crystalline InGaZnO$_{4}$ (R3m) at a substitutional Nb doping level of 1.4×10²¹/cm³ (In-site fraction 11.1%), host crystal with unmixed Ga and Zn layers at its undoped r2SCAN lattice constants, regularly spaced neutral dopants on sites with mirror symmetry only, without spin-orbit effects by HSE06 on r²SCAN geometries (remark: not checked against measurements; another form is close in energy, and other methods may prefer it) -> mean energy of the majority-spin Nb d level in the conduction band (above the valence band edge) 4.68 eV, bottom of the majority-spin Nb d level in the conduction band (above the valence band edge) 4.62 eV, top of the majority-spin Nb d level in the conduction band (above the valence band edge) 4.71 eV, filling of the majority-spin Nb d level in the conduction band 0.0 %, share on Nb of the majority-spin Nb d level in the conduction band 74 %